Computed values

According to one-shot HSE06 on r²SCAN+rVV10 orbitals and geometries, a free-standing (100) film of 6 cation layers cut from polar orthorhombic (Pca21) HfO2 (polar axis c, at +3% biaxial strain, bare) (remark: not checked against measurements; it may have no barrier to the lower form; only metastable) has a γ_surf (mean of both faces, relative to the equally strained crystal) of 1.34 J/m² and a total energy referenced to the zero-strain bulk monoclinic phase (space group P21/c) of 528.8 meV per cation.
At the HSE06 (relaxed in HSE06) level, N_O in amorphous In-Ga-Zn-O (In:Ga:Zn = 2:2:1) (O site, d(Ga–O) = 1.83, 1.87 Å and d(In–O) = 2.19 Å in the defect-free cell) (remark: a learned potential made the glass; not checked against measurements, and a related check on crystals missed; one site in one model) shows an effective correlation energy U_eff of 0.13 eV.
At the HSE06 level, F on O's site next to N on O's site in bixbyite In2O3 (Ia-3) (charge +1, spin 1/2, about C1 symmetry, nucleus: In with 5 O at 2.09 to 2.21 Å and 1 N at 2.54 Å, 2.54 Å from the atom with the most spin) (remark: the isotropic part lacks core polarization) shows an isotropic hyperfine coupling constant a_iso for ¹¹⁵In of -191 MHz and a ¹¹⁵In anisotropic HF coupling A_aniso (A∥ = A_iso + 2A_aniso) of 12.7 MHz.
At the r²SCAN+rVV10 on rescaled rev-vdW-DF2 geometries level, the Cu(110) slab with a single Ag-for-Cu substitution at 3.7 Å depth (remark: the same calculation in rev-vdW-DF2 missed its lab check on pure metals) shows a substitution energy E_sub (Ag on the Cu site, elemental solid reference states) of 0.51 eV.